Simulation summary

α-AlF<sub>3</sub> (01-12) surface with one additional AlF<sub>3</sub> unit on it, added Al atom (originally bonded to 5 F) carrying 3 HCOO (the surface has 3 F fewer), A = 1.92 nm² per surface cell / r2SCAN+rVV10 (remark: a state may be metastable) / Bader charge of the Al atom 2.63 e / total Bader charge of the ligands -2.55 e / outward displacement of the Al atom 0.68 Å / length of the Al atom's shortest bond to the surface 1.81 Å / number of the Al atom's remaining bonds to the surface 2